Computed values

- NH4Mo5S10·2NH3 (space group Pm): rev-vdW-DF2 net magnetization 0.00 μB per atom
- Ti2ReNi2Ga (space group Cmcm): r²SCAN enthalpy of formation -0.35 eV atom⁻¹